DFT results

At the PET-OMat-S (machine-learned potential) level, hafnium zirconium silicide (HfZrSi) (No. 129) (remark: without LO-TO splitting) shows a highest Γ-point phonon frequency of 321 cm⁻¹.
According to r²SCAN+D3(BJ), TeAsBr (No. 186) (in the unit cell of TeAsCl) (remark: without LO-TO splitting) has a highest Γ-point phonon frequency of 251 cm⁻¹.
At the HSE level, CoSn2 (I4/mcm) (remark: without LO-TO splitting) shows a highest Γ-point phonon frequency of 235 cm⁻¹.
According to GGA-PBEsol, zirconium titanium niobium nitride (Zr3Ti2NbN6) (No. 156) (remark: without LO-TO splitting) has a highest Γ-point phonon frequency of 559 cm⁻¹.